| Crystal | Symmetry | System | Method | Result |
|---|---|---|---|---|
| Sc2WB6 (10-10) surface | P6/mmm | - | r²SCAN | work function 3.96 eV |
| LiGaTi2O6 | R3 | - | r²SCAN | formation energy -2.86 eV/atom |
| Ge2Se3 | R-3m | - | G0W0@r2SCAN | narrowing of the bands at the Fermi level by G0W0 from r2SCAN -1 %; occupied bandwidth by G0W0 from r2SCAN 9.59 eV; quasiparticle weight Z at the Fermi level by G0W0 from r2SCAN 0.72 |
| rock-salt indium arsenide | Fm-3m | - | linear response in r2SCAN | electron-phonon coupling λ 1.12 |
| K3CuMg2Si2O8 | Pca21 | - | r2SCAN+rVV10 | formation energy -2.52 eV/atom |
| V4NiB4 (1 2 1) surface | Immm | NM calculation | PBEsol | surface energy 3.37 J/m2 |
| YAgO2 | R-3m | - | r²SCAN | shear modulus 31 GPa; Young's modulus 85 GPa |
| BaAgScTe3 | Pnma | temperature: 300 | r²SCAN | lattice thermal conductivity along c at 300 K by the Boltzmann equation in r2SCAN 0.79 W/(m K) |
| orthorhombic scandium molybdate | - | - | r²SCAN | highest vibration at Γ, without the longitudinal shift 1007 cm⁻¹; share of the strongest infrared line between 770 and 1250 cm⁻¹ in the strength of all 16 %; strength of the strongest infrared line between 770 and 1250 cm⁻¹ 3159 km/mol per formula unit; strength per volume of all the infrared lines between 770 and 1250 cm⁻¹ 46.03 km/mol per Å³; strongest infrared line between 770 and 1250 cm⁻¹ 825 cm⁻¹ |
| CsAlSi16 (2 1 1) surface | Fd-3m | - | r²SCAN | surface energy 1.13 J/m2 |
| CaY3O2N2 | P3m1 | - | r²SCAN | density 4.22 g/cm³; energy above competing phases 275 meV/atom; cohesive energy 6.05 eV/atom; states at Fermi level 0.12 per eV per atom |
| tiemannite (mercury selenide) | - | - | r2SCAN+D4 | magnetic moment 0.00 μB/atom |